With r2SCAN+U, we obtain for Ba2LaCr2TaO8 (space group P4/mmm) a V/N of 13.7 A^3/atom.

Calculations on WNi6Cu (space group P4/mmm) with r2SCAN meta-GGA yield a PDOS(EF) of tungsten 5d orbitals per eV per atom of W of 0.36, a PDOS(EF) of nickel 3d orbitals per eV per atom of Ni of 0.62 and a PDOS(EF) of copper 3d orbitals per eV per atom of Cu of 0.29.

Calculations on ordered NaGa0.5Al0.5Se2 (space group I-4) with r2SCAN+rVV10 yield a splitting of the top two valence bands of 0.45 eV.

Calculations on Ca2Ni5Si4 (space group Fmmm) with r2SCAN meta-GGA (remark: metallic, and in good metals electrons carry most of the heat) yield a B/G of 2.37, a longitudinal elastic wave velocity (vl) of 6.03 km s⁻¹, a speed of sound (transverse waves) of 3.13 km s⁻¹, a Debye velocity of 3.50 km s⁻¹, a Debye temperature θD of 424 K and a minimum lattice thermal conductivity of 1.1 W/(m·K).

Calculations on Sr4CoFeO8 (space group Cmmm) with HSE06 hybrid DFT yield a calculated E_gap of 1.30 eV.

With r2SCAN meta-GGA, we obtain for ZrCrAl4 (space group Pmma) a plasma frequency of 2.25 eV, an rms Fermi velocity ⟨v_F²⟩^(1/2) of 2.88 ×10⁵ m/s, a ρλ of 31.6 ×10⁻¹⁶ Ω m², a minimum plasma frequency of 1.58 eV, a max. plasma freq. of 2.58 eV and a resistivity–mean free path product along the best axis of 25.1 ×10⁻¹⁶ Ω m².

Calculations on La5In (space group Cmmm) with r2SCAN meta-GGA yield an E_f of -0.22 eV atom⁻¹.

With r2SCAN meta-GGA, we obtain for Sc3Ni8Sn (space group R3m) a scandium 3d occupation number per atom of 2.0, a DOS-weighted average of E − EF over occupied Sc 3d states of -2.40 eV, a nickel 3d occupation number per atom of 8.9, a DOS-weighted average of E − EF over occupied Ni 3d states of -2.03 eV, a tin 5s occupation number per atom of 1.4 and a DOS-weighted average of E − EF over occupied Sn 5s states of -8.47 eV.

Calculations on ordered BaHf0.5Ti0.5S3 (space group R-3m) with HSE06 hybrid DFT yield a calculated E_gap of 0.71 eV.

Calculations on CsNa2Cu3As2 (space group R-3m) with r2SCAN shifted to the HSE06 gap yield a long-wavelength refractive index of 2.99, a clamped-ion dielectric permittivity ε(∞) of 8.91, an index of refraction n for 589 nm light of 4.36, a Δn (long-wavelength limit) of 0.386, an optical anisotropy Δn (589 nm) of 1.644 and a direct absorption onset at α = 1 μm⁻¹ of 1.12 eV.

With r2SCAN+U, we obtain for Ce2PuO4Se (space group P4/mmm) a V/N of 17.3 A^3/atom.

Calculations on Li2GeVO5 (space group P4/nmm) with r2SCAN+U yield a germanium 4s occupation number per atom of 0.5, an occupied Ge 4s band center relative to the valence band maximum of -8.37 eV, a germanium 4p occupation number per atom of 1.0, an occupied Ge 4p band center relative to the valence band maximum of -5.51 eV, a vanadium 3d occupation number per atom of 3.0 and an occupied V 3d band center relative to the valence band maximum of -3.53 eV.

Calculations on W2Mo (space group P-3m1) with r2SCAN meta-GGA yield a DOS(EF) of 0.44 per eV per atom.

Calculations on PdAg2Zn9 (space group P-1) with r2SCAN meta-GGA yield a PDOS(EF) of palladium 4d orbitals per eV per atom of Pd of 0.12, a PDOS(EF) of silver 4d orbitals per eV per atom of Ag of 0.034 and a PDOS(EF) of zinc 3d orbitals per eV per atom of Zn of 0.005.

Calculations on K4CuZn3F12 (space group Im-3m) with r2SCAN meta-GGA yield a net magnetization of 0.00 μ_B/atom.

With r2SCAN+U, we obtain for K2Fe4Cm2O11 (space group Cmmm) a PDOS(EF) of iron 3d orbitals per eV per atom of Fe of 0.097, a Fermi-level density of states projected onto Cm 6d orbitals (eV⁻¹ per Cm atom) of 0.012, a Fermi-level density of states projected onto Cm 5f orbitals (eV⁻¹ per Cm atom) of 0.26 and a PDOS(EF) of oxygen 2p orbitals per eV per atom of O of 0.16.

With HSE06 hybrid DFT, we obtain for NH5FeP3O10 (space group C2/c) a largest absolute integrated magnetization in any Fe atomic sphere of 4.13 μ_B.

With r2SCAN meta-GGA, we obtain for ScRh2Al (space group P4/mmm) a mean Bader charge on scandium atoms of 1.57 e, a mean Bader charge on rhodium atoms of -1.63 e and a mean Bader charge on aluminum atoms of 1.69 e.

With r2SCAN meta-GGA, we obtain for Ru2Ir3 (space group C2/c) an E_f of -0.03 eV atom⁻¹.

Calculations on K2NiF4-type La2NiO4 with r2SCAN+U yield a ∂Eg/∂p of -34.6 meV/GPa, a calculated band-gap deformation potential dE_g/d ln V of 5.52 eV, a calculated dE_g^dir/d ln V of 4.65 eV, a logarithmic derivative of the magnetic moment with respect to volume of 0.11 and a modulus of hydrostatic compression of 159 GPa.

Calculations on Sb4Se3S3 (space group P21/m) with r2SCAN+rVV10 yield an antimony 5s occupation number per atom of 1.9, an occupied Sb 5s band center relative to the valence band maximum of -8.22 eV, an antimony 5p occupation number per atom of 2.4, a selenium 4p occupation number per atom of 4.4, an occupied Se 4p band center relative to the valence band maximum of -2.44 eV and a sulfur 3p occupation number per atom of 4.6.

Calculations on LiMnOTe (space group Pmma) with r2SCAN meta-GGA yield a net magnetization of 0.00 μ_B/atom.

With r2SCAN meta-GGA, we obtain for La6YRh4 (space group P1) a PDOS(EF) of lanthanum 5d orbitals per eV per atom of La of 0.88, a PDOS(EF) of lanthanum 4f orbitals per eV per atom of La of 0.088, a PDOS(EF) of yttrium 4d orbitals per eV per atom of Y of 0.84 and a PDOS(EF) of rhodium 4d orbitals per eV per atom of Rh of 0.21.

With r2SCAN meta-GGA, we obtain for Ag2AuSb (space group P4/mmm) a bandgap calculated with spin–orbit coupling (SOC) of 0.00 eV.

Calculations on Ba3ScTe2O9 (space group P-3m1) with r2SCAN meta-GGA yield a V/N of 14.9 A^3/atom.

With r2SCAN meta-GGA, we obtain for Mg4HfTa3N8 (space group R-3m) a bandgap calculated with spin–orbit coupling (SOC) of 0.00 eV.

Calculations on La2Ir4AsP3 (space group P-4m2) with r2SCAN meta-GGA yield a magnitude of the As quadrupole coupling constant of 49.4 MHz and a highest pure quadrupole resonance frequency of arsenic of 24.7 MHz.

Calculations on Li2PuTiF8 (space group I-4) with r2SCAN+U yield a m(Pu) of 4.45 μ_B and a m(Ti) of 0.78 μ_B.

With r2SCAN+rVV10, we obtain for Ba2Pd3As2 (space group P21/c) a PDOS(EF) of barium 5d orbitals per eV per atom of Ba of 0.11, a PDOS(EF) of palladium 4d orbitals per eV per atom of Pd of 0.11, a PDOS(EF) of arsenic 4s orbitals per eV per atom of As of 0.014 and a PDOS(EF) of arsenic 4p orbitals per eV per atom of As of 0.17.

With r2SCAN+U shifted to the HSE06 gap, we obtain for CaVF5 (space group C2/c) a refractive index along the c axis at 589 nm of 1.44, a RI at 589 nm (along b) of 1.48 and a refractive index at 589 nm normal to the bc plane of 1.50.

With r2SCAN meta-GGA, we obtain for Y5Mo2C7 (space group Cmmm) an ε′(633 nm) of 10 and an imaginary part of the dielectric function at 633 nm of 13.

With r2SCAN+rVV10, we obtain for C16H28N10NiO10 (space group P-1) an effective hole mass along a direction tilted 2° from the c axis of 32 mₑ.